Computed values

* Sn2InCu6Rh3 in C2/m, #12: PET-OMat-S (machine-learned potential) (remark: without LO-TO splitting) top zone-centre optical mode 231 cm^-1
* BiZn3Sr3As2H3 in R3, #146, under an applied pressure of 7.5 GPa: HSE calculated bandgap 1.82 eV
* PtBa4P in P2/m, #10, -1% biaxial strain parallel to (010): rSCAN average DOS within approximately ±0.2 eV of the Fermi level 0.636 states/eV per atom
* IrTi7 in Pm-3, #200: PET-MAD-S 1.6 (machine-learned potential) (remark: without LO-TO splitting) top zone-centre optical mode 314 cm^-1
* BSiAsN4 in R3, #146: DD-RSH-CAM calculated direct band gap 7.092 eV
* In2NiCo2 in R3m, #160: PET-OMat-S (machine-learned potential) V/N 14.9 Å³/atom
* Sc2CuAgSn2S6 in Cm: r²SCAN V/N 21.7 Å³/atom
* AlB2P2As in I-4m2: HSE calculated bandgap 1.35 eV
* SnCdCuAgSeS3 in P1, #1: GGA-PBEsol aggregate shear-wave velocity V_S 1.931 km/s, θ_D^el 227.9 K
* GaCsSe2 in C2/c, #15: GGA-PBEsol V/N 33.3 Å³/atom
* SrB2PtO6 in R-3, at 2 GPa: r²SCAN (V − V_0)/V_0 -1.570 %
* ZrLa2MgO6 in R-3, #148: SOGGA calculated bandgap 4.25 eV
* YRb2SbTe4 in P2/m, #10: GGA-PBEsol lowest zone-center optical phonon frequency (negative if imaginary) 37.62 cm^-1, average high-frequency dielectric constant 9.240, long-wavelength refractive index n_∞ averaged over polarisation directions 3.040
* HfSi2C3 in Pmm2: r²SCAN formation energy -0.16 eV atom⁻¹
* ordered Sn0.375Si0.125Ge0.5 in R3m, #160: PET-OMAD-S (machine-learned potential) V/N 26.6 Å³/atom
* CsPSSe2 in Immm, #71: GGA-PBEsol calculated direct band gap 1.160 eV
* W3Hf2Ta in P4/mmm, #123: GGA-PBEsol lowest zone-center optical phonon frequency (negative if imaginary) 58.35 cm^-1
* SnAu2Sr in R-3m, #166: HSE lowest zone-center optical phonon frequency (negative if imaginary) 49.05 cm^-1
* zinc-blende Si0.5Ge0.5: Tersoff (force field) V/N 21.3 Å³/atom
* Ag3Pt5 in Cmmm, #65: PET-OMat-S (machine-learned potential) lowest zone-center optical phonon frequency (negative if imaginary) 70.76 cm^-1
* TaNbCo3Cu in R3m: vdW-DF2 formation energy -0.06 eV atom⁻¹
* Zn5S2Se2Te in R3m, -1.5% biaxial strain in the (10-10) plane: MACE-MPA-0 (machine-learned potential) energy difference ΔE with respect to the unstrained lattice 3.364 meV atom⁻¹, mean biaxial stress (tension positive) -1.543 GPa
* ZnPd2Ir in I4/mmm, #139: GGA-PBEsol incompressibility 221 GPa
* AlGa3N2P2 in Cmm2, #35: r²SCAN a-axis length 7.018 Å, cell parameter along the b axis 7.056 Å, lattice parameter c 4.940 Å, D_calc 4.427 g/cm³, mean nearest-neighbour distance 2.073 Å